Computed values

| formula | symmetry | case | method | remark | ΔE_sub [eV] |
|---|---|---|---|---|---|
| YHfZn2 | P4/mmm, tetragonal | Cd-on-Zn substitution (CdZn), 1/16 substitution | r2SCAN+rVV10 | - | 0.40 |
| HgZn2Se3 | Cc | Au substituting for Hg, 1 in 6 | PET-OMat-S (machine-learned potential) | - | 0.78 |
| molybdenum mononitride (MoN) | P3m1, trigonal | La-on-Mo substitution (LaMo), 1/18 substitution | HSE | doubtful: the cell isn't fully relaxed | 0.70 |
| ordered Ba0.5Sr0.5 | P6_3/mmc, hexagonal | La-on-Ba substitution (LaBa), 1/18 substitution | r²SCAN | - | 0.61 |
| ordered GaP0.75Sb0.25 | P1, triclinic | Sn-on-Sb substitution (SnSb), 1/4 substitution | SevenNet-l3i5 (machine-learned potential) | - | 0.24 |
| Heusler TiCo2Al | Fm-3m, cubic | Ta-on-Co substitution (TaCo), 1/16 substitution | MACE-MPA-0 (machine-learned potential) | - | 2.82 |
| MoNi2Si2 | P4/mbm, tetragonal | As-on-Si substitution (AsSi), 1/12 substitution | PET-OMat-S (machine-learned potential) | - | 1.22 |
| Ba2GeBi2 | C2/m, monoclinic | Rb-on-Ba substitution (RbBa) (10-fold site), 1/12 substitution | r2SCAN+D3(BJ)-ATM | - | 1.71 |
| Sb4Te3 | R-3m, rhombohedral | P-on-Te substitution (PTe) (3-fold site), 1/12 substitution | vdW-DF-cx | doubtful: it includes the strain energy of another functional's geometry | 0.52 |
| CuAl2-type Ta2Ni | I4/mcm, tetragonal | Bi-on-Ta substitution (BiTa), 1/16 substitution | r²SCAN | - | 1.70 |
| Sc3SiC | Pm-3m, cubic | Sn-on-Si substitution (SnSi), 1/7 substitution | r²SCAN | - | -0.55 |
| Ti4Pt4GeSi3 | I-42m, tetragonal | As-on-Si substitution (AsSi) (site 2 of 2), 1/6 substitution | LAK | doubtful: it includes the strain energy of another functional's geometry | 1.10 |
| Cr23C6 | Fm-3m | Cd substituting for Cr (4-fold site), 1 in 23 | OFR2 | - | 1.97 |
| HfRuCoAl | F-43m, cubic | Ga-on-Al substitution (GaAl), 1/8 substitution | LDA | doubtful: it includes the strain energy of another functional's geometry | 0.43 |
| SrZnGa | P6_3/mmc, hexagonal | Ag-on-Zn substitution (AgZn), 1/8 substitution | GGA-PBEsol | - | 0.03 |
| Pd5Cu5B2 | F-43m, cubic | Ga-on-B substitution (GaB), 1/4 substitution | GGA-PBEsol | - | 0.14 |
| La2Pd4GaAs3 | C222, orthorhombic | In-on-Pd substitution (InPd) (site 3 of 3), 1/12 substitution | r²SCAN | - | 1.52 |
| LaCu2GeSi | I4mm, tetragonal | As-on-Si substitution (AsSi), 1/5 substitution | GGA-PBEsol | - | -0.23 |
| Ti2PdSi2 | C2/m | Sn substituting for Si (next to 3 Pd, 1 Si and 5 Ti), 1 in 12 | LDA | doubtful: it includes the strain energy of another functional's geometry | 2.05 |
| Ba2AgGa3 | Fmmm, orthorhombic | K-on-Ba substitution (KBa) (next to 2 Ag and 10 Ga), 1/8 substitution | GGA-PBEsol | - | 1.38 |
| Pt6Ga8Ge | R-3 | Ni substituting for Pt, 1 in 12 | LDA | doubtful: it includes the strain energy of another functional's geometry | 0.53 |
| copper germanium sulfide (Cu2GeS3) | Imm2, orthorhombic | Bi-on-Ge substitution (BiGe), 1/5 substitution | r²SCAN | - | 0.64 |
| Nb3MoN4 | P-6m2, hexagonal | B-on-N substitution (BN) (next to 6 Nb), 1/16 substitution | r2SCAN+SOC | - | 1.75 |
| VNi | Pnma, orthorhombic | Nb-on-vanadium substitution (Nb_{V}) (10-fold site), 1/16 substitution | r²SCAN | - | 0.10 |
| Ti8CN3 | P-4m2, tetragonal | O-on-N substitution (ON) (site 1 of 2), 1/6 substitution | GGA-PBEsol | - | -1.55 |
| Mg3NbIr4 | P4/mmm, tetragonal | Pb-on-Mg substitution (PbMg) (site 3 of 3), 1/12 substitution | r²SCAN | - | 1.58 |
| CuAu-type NbIr | - | Ta-on-Nb substitution (TaNb), 1/16 substitution | r²SCAN | - | -0.17 |
| TaGaOCl4 | - | Br-on-Cl substitution (BrCl) in a sheet, 1/16 substitution | r²SCAN | - | 0.40 |
| BaCuSi2P3 | P21/m | Sr substituting for Ba, 1 in 6 | r²SCAN | - | 0.43 |
| Sr2ZnGa3Al4 | P-4m2, tetragonal | Cd-on-Ga substitution (CdGa) (4-fold site), 1/12 substitution | GGA-PBEsol | - | 0.41 |
| Mg5ZnIn2 | C2/m | Pb substituting for In, 1 in 8 | LDA | doubtful: it includes the strain energy of another functional's geometry | 0.03 |
| GaB4P5 | Imm2, orthorhombic | Al-on-B substitution (AlB) (site 1 of 2), 1/12 substitution | r2SCAN+rVV10 | - | 0.45 |